First-principles data

Within transition-state theory on optB88-vdW//r2SCAN+rVV10, the reaction O-H* + CCTBA → O-Co2(CO)6(C6H10·H)* (CCTBA = dicobalt hexacarbonyl tert-butylacetylene) on a-SiO2 slab with 4.1 surface OH per nm² (1.45 nm² supercell, gas pressure 10 Pa) (remark: r2SCAN+rVV10 missed its lab check on sticking probabilities; one patch of a glass that a learned potential made; the adsorbed and transition states count from slightly different forms of the surface; the product can fall back, so it assumes a further step that takes 1 s; the reference surface relaxed to a lower form; the slab has a lower form; with estimated vibrations) is found to have a log10 of the net rate per site in s⁻¹, ignoring competing reactions (150 °C) of -8.2, a log10 of the net rate per site in s⁻¹, ignoring competing reactions (250 °C) of -9.7, a log10 of the net rate per site in s⁻¹, ignoring competing reactions (350 °C) of -10.8 and a log10 of the net rate per site in s⁻¹, ignoring competing reactions (450 °C) of -11.5.